{"compound": "ordered Hf0.25Ti0.75O2", "space_group": "I-42m", "method": "GW (G0W0@PBEsol)", "computed smallest direct gap [eV]": 4.180}